DFT results

r2SCAN gives the (001) surface of MgTiN2 [Pnma] (3.6 Å film) an ionisation energy of 4.82 eV.

r2SCAN+rVV10 predicts that a two-dimensional crystal of rhombohedral Bi₂Se₃ [R3̄m] (2 layers) has an ionisation energy of 5.80 eV.